Computed values

MgMoO4 [P21/c, #14] was studied in HISS, where its K_0 equals 19 GPa.
MgYAg2 [Fm-3m] was studied in SCAN+rVV10, where its electronic density of states near the Fermi level (within about 0.2 eV) equals 0.624 states/eV per atom and its mean Fermi velocity ⟨v_F⟩ equals 5.851 10⁵ m/s.
Within vdW-DF-C09, CaAu3B [P-6m2] is found to have a calculated energy band gap of 0.00 eV.
Within HSE06 hybrid DFT, SrLa2Zn3 [P4/mmm] (on the lattice of CaLa2Zn3) is found to have an electronic density of states near the Fermi level (within about 0.2 eV) of 0.552 states/eV per atom.